First-principles data

thermal ALD of Ir on Ir(111) from Ir(Me-amd)(CO)2, then O2, doses: 10 Pa for 2 s then 100 Pa for 10 s, with 5 s purges, Me-amd: N,N'-dimethylacetamidinate by a mean-field microkinetic model on RPBE//rev-vdW-DF2 (worse than guessing on published processes) (remark: this model missed its lab check; the model has no sink for the precursor's carbon, so any that stays limits growth; etching, with solid C favoured; that may be false, as this functional puts deposition too far uphill; etching may be this functional's error) -> net growth per cycle (GPC) of Ir at 200 °C -1300 atoms/nm²
thermally activated ALD of IrSi using IrCl(CO)3/SiH3Cl cycles on IrSi(011) terminated by silicon (cell edges b < a < c), doses: 10 Pa for 2 s then 100 Pa for 10 s, with 5 s purges by a mean-field microkinetic model on rev-vdW-DF2 (worse than guessing on published processes) (remark: this model missed its lab check; growth from the precursor alone may be false; the model has no sink for the precursor's carbon, so any that stays limits growth; some by-products' volatility is assumed; by-products leave only because the model's crowding weakens their binding; self-limited growth; the amount may depend on the film's assumed reach) -> net growth per cycle (GPC) of Ir at 200 °C 4.1 atoms/nm², net growth per cycle (GPC) of Si at 200 °C 5.7 atoms/nm²